Computed values

(001)-oriented polar orthorhombic Hf0.5Zr0.5O2 (space group Pca2_1) between short-circuited (110)-oriented molybdenum electrodes, N = 8 cation planes, ordered alloy, bcc Mo strained to the film, abrupt monodomain model, polarization counted from cubic fluorite, pointing away from the bottom interface, one added O between cation planes 1 and 2 counted up from the bottom, one per 79 Å², neutral supercell
functional: PBEsol with a finer k-mesh on r2SCAN+rVV10 geometries
remark: not checked against measurements; the defect may be spread over several sites
uncorrected formation energy of the extra O referenced to O2 at 0 K: -2.09 eV